[DFT-PBE] MnP-type NiSi [Pnma], +2.4% uniaxial strain along [001]: maximum distance from Ni to its first-shell neighbors = 2.741 Å, mean ε_trans = -0.789 %
[DFT-PBE] Ni2Mn2N [#65], pressurized to 3 GPa: maximum distance from Ni to its first-shell neighbors = 1.922 Å, volumetric strain = -1.622 %
[DFT-PBEsol] Ni2CoFe [#25]: maximum distance from Ni to its first-shell neighbors = 2.493 Å
[DFT-PBE] Ni6CoMn [#25], +4.5% [001] uniaxial strain: maximum distance from Ni to its first-shell neighbors = 2.668 Å, mean ε_trans = -1.185 %
[DFT-PBEsol] Ni9PtFeMn [#38]: maximum distance from Ni to its first-shell neighbors = 2.604 Å
[DFT-PBE] orthorhombic NiGe [Pnma], +1% biaxial strain in the (001) plane: maximum distance from Ni to its first-shell neighbors = 2.815 Å, strain along the (001) plane normal = -0.992 %
[DFT-PBEsol] Ni5AuSn2 [Amm2], -1.5% uniaxial strain along [010] (remark: doubtful): maximum distance from Ni to its first-shell neighbors = 2.759 Å
[DFT-PBE] FeNi [#12], -0.8% [001] uniaxial strain: maximum distance from Ni to its first-shell neighbors = 2.587 Å, mean ε_trans = 0.237 %